ωB97M-V/SMD//B3LYP-D4 gives the aqueous cleavage of the B-O bond of B(OH)2-OSi(OH)3 (a cluster model of borosilicate glass) by HF2⁻ (1 further explicit water, etchant at 1 mol/L, associative path) (remark: this method missed its lab check; with so few waters the barrier may be far off) a maximum Gibbs energy rise from the reactants or any minimum to a later transition state at 25 °C of 46.4 kJ/mol, a log₁₀(k_TST/s⁻¹) per bond (25 °C, [etchant] = 1 M) of 4.7 and a log_10 of the second-order transition-state theory rate constant per bond in M⁻¹ s⁻¹ (25 °C, dilute limit) of 4.9.
rev-vdW-DF2//r2SCAN+rVV10 gives the etch step (*O)SiF3 + HCl(g) → *OH + SiClF3(g) (HCl breaking the last Si-O back bond; once the site has reacted with 2 HF; the site also has a dative bond to *NH2) on amorphous Si2N2O with 1.7 × 10¹⁴ NH2/cm², 3.4 × 10¹⁴ OH/cm² and 3.4 × 10¹⁴ NH/cm² (at the Si initially bonded to F at 1.64, 1.64 and 1.67 Å, N at 1.75 Å and O at 1.77 Å, breaking its 1.77 Å bond, 1.18 nm² cell) (remark: not checked against measurements; its edge-sharing tetrahedra may be unusually reactive; one patch of a glass that a learned potential made; one site of one small amorphous model; the by-product is still bonded; the reference surface relaxed to a lower form; the surface is metastable, as it has a lower form) a ΔE_rxn from isolated reactants to adsorbed products (before desorption) of 0.36 eV.
r²SCAN predicts that a Ga atom (bonded to 4 O; 3.54 Å from the defect) at an O vacancy holding one H (charge +1; as H on metal; the missing O was bonded to 1 In and 3 Ga; nearest metals Ga at 1.9 Å, Ga at 2.1 Å, Ga at 2.5 Å, In at 2.5 Å and Ga at 3.2 Å) in amorphous indium gallium zinc oxide with an atomic ratio of In:Ga:Zn = 1:4:1 (remark: such values missed their lab check; a learned potential made the glass) has a nuclear quadrupole coupling constant C_Q of ⁷¹Ga of 13.6 MHz and an electric field gradient asymmetry parameter of 0.72.
r2SCAN+rVV10 predicts that the 6-cation-layer unsupported (101) slab of anatase TiO2 (space group I41/amd) (2×1 cell, bare, 2 La on Ti sites and 1 O vacancy per 39 Å² cell, dopants in the outermost cation layer) (remark: not checked against measurements; the k-mesh can miss a band edge) has a vacuum level on the side nearer the dopants minus the valence band edge energy of 6.32 eV, an ionization potential on the side away from the dopants of 7.36 eV, an electron affinity of the surface near the dopants of 3.98 eV, an electron affinity of the far surface of 5.02 eV and a calculated band gap (counting any surface states) of 2.34 eV.
r2SCAN+rVV10 predicts that the etch step (*Si)2(*SiCl)SnCl + Cl(g) → Sn-Cl-Si, with the radical bridging the two atoms whose bond has parted (Cl• breaking the Sn-Si back bond, from the Sn side; Sn in place of the reacting Si atom) on Si(100) 2×1 with both atoms of every dimer bearing one Cl (1.18 nm² slab cell) (remark: other bonds change too; without the halogen atom's spin-orbit coupling) has a zero-point energy correction to the reaction energy, from separated reactants to product of 0.02 eV.
r²SCAN predicts that a Zn atom (bonded to 5 O; 3.93 Å from the defect) at an O vacancy with one H 2.6 Å away (charge -1; as H on metal; the missing O was bonded to 2 In and 2 Zn; the metals nearest to the vacant site are In at 1.6 Å, In at 2.0 Å, Zn at 2.2 Å, Zn at 2.3 Å and Ga at 3.4 Å) in low-density amorphous InGaZnO4 (5.24 g/cm³) (remark: such values missed their lab check; a learned potential made the glass; metals trap two of the electrons, and in HSE06 such forms are almost never as stable as charge +1) has an electric quadrupole interaction constant C_Q(⁶⁷Zn) of 13.4 MHz and an electric field gradient asymmetry parameter of 0.71.
r2SCAN+rVV10 gives an uncharged 180° domain wall in an SnS-type monolayer of Pb2STe (Pb and S above, Pb and Te below) (started between two rows, two walls per 10 cells) (remark: not checked against measurements; the wall may be at a saddle, and functionals differ widely) a DW energy EDW (negative if the striped state is preferred) of 19.83 meV/Å, a DW thickness via the steepest gradient between neighbouring rows of 4.6 Å and a peak polar displacement between the walls normalised to that of the uniformly polarised layer of 0.99.
DD-PBE0 on HSE06 geometries gives iridium incorporated on the zinc sublattice in wurtzite zinc monoxide in P63mc (charge +2, spin 1/2, about Cs symmetry, nucleus: O with 3 Zn at 2.01 to 2.03 Å and 1 Ir at 2.07 Å, 2.07 Å from the atom with the most spin) (remark: sensitive to the k-mesh) a ¹⁷O quadrupole coupling constant of -4.47 MHz and a spin density integrated over the atom's Voronoi cell of 0.011 electrons.
r2SCAN+rVV10 gives the band of the bend of OH bonded to three La (the 3rd highest in wavenumber of 3 such; 2 modes per cell) at the reacting site before the step O-HfCl3* + H2O → O-HfCl2(OH)* + HCl (earlier: HfCl4 binds at O-H and loses Cl as HCl) on hydroxylated (0001) face of La2O3 in the hexagonal phase with an areal density of 10.0 OH per nm² (1.2 nm² per periodic cell) (remark: such values missed their lab check in r2SCAN+rVV10; one of several forms of this termination; less sure, as it couples to atoms that were held) a harmonic vibrational frequency of the band's lowest mode of 575 cm^-1 and a highest harmonic frequency in the band of 579 cm^-1.
r2SCAN+rVV10 predicts that the reaction OH(surface) + HCl(g) → Cl(surface) + H2O(g) on (2×1)-reconstructed Ge(100) with OH/H-capped dimers (one of each per dimer, every OH on the same side of the row) after OH→Cl exchange of 0.8 per nm² (1.28 nm² slab cell) (remark: this method missed its lab check on metals) has a mean ΔE_rxn from zero up to this coverage of -0.61 eV.
HSE predicts that Sb on Si's site near the interface of pseudomorphic Si0.75Ge0.25 on Si(001) (2.0 Å into the Si from interface 1, at a site bonded to 4 Si, Fermi level at the VBM of Si0.75Ge0.25, against rhombohedral Sb and Si) (remark: one site in one model; not checked against measurements) has an E^f (q = +1) of 0.33 eV.
r2SCAN molecular dynamics gives a PKA on the Te sublattice of diantimony tritelluride (tetradymite-type host, struck atom bonded to 3 Sb, 140-atom supercell, 0 K, lattice from r2SCAN+rVV10, kick about 3° from [000-1], 121° from a neighbour bond, straight-line path 2.2 Å from the Sb atom 4.8 Å ahead, one MD trajectory after a 11.9 eV recoil) a final number of antimony vacancies (V_Sb) of 0.00, a final number of tellurium vacancies (V_Te) of 1, a final count of defect atoms (interstitials + shifted atoms + antisites) of 2, a N_repl (same-species replacements) of 0.00 and a final PKA displacement of 5.6 Å.